First-principles data

ZnGa2GeN4 [I-42m, tetragonal], germanium vacancy (V(Ge))
functional: r2SCAN with HSE06 band edges
remark: further charges may be stable
unpaired electron number in the q = +4 state: 0.00
unpaired electron number in the q = +3 state: 1
unpaired electron number in the q = +2 state: 0.00
unpaired electron number in the q = +1 state: 1
unpaired electron number in the q = 0 state: 0.00
unpaired electron number in the q = -1 state: 3

BaMg5As4 [P-3m1, trigonal], substitutional chromium on the magnesium site (Cr(Mg)), 2d (1/3, 2/3, z) with z = 0.21
functional: r2SCAN with HSE06 band edges
unpaired electron number in the q = +2 state: 2
unpaired electron number in the q = +1 state: 3
unpaired electron number in the q = 0 state: 4
unpaired electron number in the q = -1 state: 5

Zn2GaO2N [Cmc2_1, orthorhombic], substitutional nickel on the zinc site (Ni(Zn))
functional: r2SCAN with HSE06 band edges
remark: further charges may be stable
unpaired electron number in the q = +1 state: 3
unpaired electron number in the q = 0 state: 2

YScO2Se [P2_1/m, monoclinic], substitutional zirconium on the yttrium site (Zr(Y))
functional: r2SCAN with HSE06 band edges
remark: further charges may be stable
unpaired electron number in the q = +1 state: 0.00
unpaired electron number in the q = 0 state: 1

wurtzite AlN [P63mc], Ge on Al's site
functional: r2SCAN with HSE06 band edges
unpaired electron number in the q = +1 state: 0.00
unpaired electron number in the q = 0 state: 1
unpaired electron number in the q = -1 state: 0.00

tetragonal LaOF, fluorine antisite on the oxygen site (F(O))
functional: r2SCAN with HSE06 band edges
remark: further charges may be stable
unpaired electron number in the q = +1 state: 0.00
unpaired electron number in the q = 0 state: 1

orthorhombic Lu2Mo3O12, lutetium vacancy (V(Lu))
functional: r2SCAN with HSE06 band edges
unpaired electron number in the q = +2 state: 1
unpaired electron number in the q = 0 state: 1
unpaired electron number in the q = -1 state: 0.00
unpaired electron number in the q = -2 state: 1
unpaired electron number in the q = -3 state: 0.00

Dy2OS2 [P2_1/c, monoclinic], oxygen vacancy (V(O))
functional: r2SCAN with HSE06 band edges
remark: further charges may be stable
unpaired electron number in the q = +2 state: 0.00
unpaired electron number in the q = +1 state: 1
unpaired electron number in the q = 0 state: 0.00

Y2MoO3(SeO3)3 [P-1, triclinic], substitutional chlorine on the oxygen site (Cl(O)), site multiplicity 2, Wyckoff letter i, coordinates 0.21, 0.17, 0.95
functional: r2SCAN with HSE06 band edges
unpaired electron number in the q = +1 state: 0.00
unpaired electron number in the q = 0 state: 1

CuNbO3 [P21/c], Ti on Nb's site
functional: r2SCAN with HSE06 band edges
remark: further charges may be stable; Its formation energy is below zero at every Fermi level, so either the crystal takes up this defect in bulk, or a competing phase that would limit it isn't listed
unpaired electron number in the q = 0 state: 1
unpaired electron number in the q = -1 state: 0.00

Ba2TeSe2 [I4/mmm, tetragonal], substitutional iodine on the selenium site (I(Se))
functional: r2SCAN+rVV10 with HSE06 band edges
unpaired electron number in the q = +1 state: 0.00
unpaired electron number in the q = 0 state: 1
unpaired electron number in the q = -1 state: 0.00

Mg2AsN3 [Cmc2_1, orthorhombic], substitutional aluminum on the magnesium site (Al(Mg))
functional: r2SCAN with HSE06 band edges
unpaired electron number in the q = +1 state: 0.00
unpaired electron number in the q = 0 state: 1
unpaired electron number in the q = -1 state: 0.00

Lu3AlO6 [Cmc2_1, orthorhombic], aluminum self-interstitial (Al(i))
functional: r2SCAN with HSE06 band edges
unpaired electron number in the q = +3 state: 0.00
unpaired electron number in the q = +2 state: 1
unpaired electron number in the q = +1 state: 0.00
unpaired electron number in the q = 0 state: 1

6H-ZnS, substitutional lithium on the zinc site (Li(Zn)), Wyckoff site 2a, x = 0, y = 0, z = 0
functional: r2SCAN with HSE06 band edges
remark: further charges may be stable
unpaired electron number in the q = 0 state: 1
unpaired electron number in the q = -1 state: 0.00

rutile TiO2 [P42/mnm], interstitial P
functional: r2SCAN with HSE06 band edges
remark: further charges may be stable
unpaired electron number in the q = +5 state: 0.00
unpaired electron number in the q = +4 state: 1

Mg2Cd2Te3Se [C2, monoclinic], magnesium vacancy (V(Mg))
functional: r2SCAN+rVV10 with HSE06 band edges
remark: further charges may be stable
unpaired electron number in the q = +2 state: 0.00
unpaired electron number in the q = 0 state: 0.00
unpaired electron number in the q = -1 state: 1
unpaired electron number in the q = -2 state: 0.00

Cs2ZnAt4 [P2_1/m, monoclinic], astatine vacancy (V(At)), Wyckoff position 4f (0.45, 0.51, 0.71)
functional: r2SCAN+rVV10 with HSE06 band edges
unpaired electron number in the q = +1 state: 0.00
unpaired electron number in the q = 0 state: 1
unpaired electron number in the q = -1 state: 0.00

monoclinic ZrO2, substitutional boron on the oxygen site (B(O)), 4e site (0.43, 0.17, 0.66)
functional: r2SCAN with HSE06 band edges
remark: further charges may be stable
unpaired electron number in the q = +3 state: 0.00
unpaired electron number in the q = +1 state: 0.00
unpaired electron number in the q = 0 state: 1
unpaired electron number in the q = -1 state: 0.00
unpaired electron number in the q = -3 state: 0.00

KCu3Te2 [C2/m], Zn on Cu's site, site 4i at 0.09 0 0.41
functional: r2SCAN with HSE06 band edges
unpaired electron number in the q = +1 state: 0.00
unpaired electron number in the q = 0 state: 1
unpaired electron number in the q = -1 state: 0.00

Ca3Ti2O7 [Cmc2_1, orthorhombic], titanium self-interstitial (Ti(i))
functional: r2SCAN with HSE06 band edges
remark: further charges may be stable
unpaired electron number in the q = +4 state: 0.00
unpaired electron number in the q = +3 state: 1

Ba5Ta4O15 [P-3m1], interstitial H
functional: r2SCAN with HSE06 band edges
unpaired electron number in the q = +1 state: 0.00
unpaired electron number in the q = 0 state: 1
unpaired electron number in the q = -1 state: 0.00

CaCuAs [P6_3/mmc, hexagonal], substitutional cobalt on the copper site (Co(Cu))
functional: r2SCAN with HSE06 band edges
remark: further charges may be stable
unpaired electron number in the q = 0 state: 2
unpaired electron number in the q = -1 state: 1

wittichenite BiCu3S3, substitutional nitrogen on the sulfur site (N(S)), Wyckoff site 4a, x = 0.1, y = 0.83, z = 0.06
functional: r2SCAN with HSE06 band edges
unpaired electron number in the q = 0 state: 1
unpaired electron number in the q = -1 state: 0.00

BaAgAs [P6_3/mmc, hexagonal], barium self-interstitial (Ba(i))
functional: r2SCAN+rVV10 with HSE06 band edges
unpaired electron number in the q = +2 state: 0.00
unpaired electron number in the q = +1 state: 1

SrSnV2O8 [C2/c], V on Sn's site
functional: r2SCAN with HSE06 band edges
unpaired electron number in the q = +1 state: 0.00
unpaired electron number in the q = 0 state: 1
unpaired electron number in the q = -1 state: 2
unpaired electron number in the q = -2 state: 3

palmierite-type Ba3V2O8, substitutional chlorine on the oxygen site (Cl(O)), 6c site (0, 0, 0.33)
functional: r2SCAN with HSE06 band edges
remark: further charges may be stable
unpaired electron number in the q = +1 state: 0.00
unpaired electron number in the q = 0 state: 1

ZnInGaO4 [R3m], Sr on In's site
functional: r2SCAN with HSE06 band edges
remark: further charges may be stable
unpaired electron number in the q = 0 state: 1
unpaired electron number in the q = -1 state: 0.00

ScTiSbO6 [P-31c, trigonal], titanium vacancy (V(Ti))
functional: r2SCAN with HSE06 band edges
unpaired electron number in the q = +4 state: 0.00
unpaired electron number in the q = +2 state: 0.00
unpaired electron number in the q = +1 state: 1
unpaired electron number in the q = -1 state: 1
unpaired electron number in the q = -2 state: 0.00
unpaired electron number in the q = -4 state: 0.00

ordered GaAs0.875P0.125 [F-43m, cubic], phosphorus self-interstitial (P(i))
functional: r2SCAN with HSE06 band edges
unpaired electron number in the q = +1 state: 0.00
unpaired electron number in the q = 0 state: 1
unpaired electron number in the q = -1 state: 0.00

MoFe2P12 [Pbcn, orthorhombic], molybdenum vacancy (V(Mo))
functional: r2SCAN with HSE06 band edges
remark: further charges may be stable
unpaired electron number in the q = -1 state: 1

C12H18Br4 [Cc, monoclinic], substitutional selenium on the bromine site (Se(Br)), Wyckoff site 4a, x = 0.29, y = 0.46, z = 0.64
functional: r2SCAN+rVV10 with HSE06 band edges
unpaired electron number in the q = +1 state: 2
unpaired electron number in the q = 0 state: 1
unpaired electron number in the q = -1 state: 0.00

YAlF6 [Fm-3m], interstitial F
functional: r2SCAN with HSE06 band edges
unpaired electron number in the q = 0 state: 1
unpaired electron number in the q = -1 state: 0.00